Crystal & Space group & Case & Theory & IP [eV] \\
\hline
tetragonal Sn₂GeSi & I-42d & (110) surface plane, H-capped slab of thickness 6.4 Å & PBEsol+D3(BJ) & 4.6 \\
monoclinic Cs₄RuO₄ & C2/m & (010) surface plane, 13.2 Å thick film & PBEsol & 2.8 \\
Cs2CuBrCl6 & I4/mmm & (100) surface, 11.2 Å film & PBEsol & 6.5 \\
tetragonal BeAg₂SnSe₄ & I-4 & (100) surface plane, 8.8 Å thick film & N12-SX & 5.2 \\